(11-20) lithium metaantimonate surface (R-3c), 5.2 Å film by HSE06 → CBM depth below vacuum 5.02 eV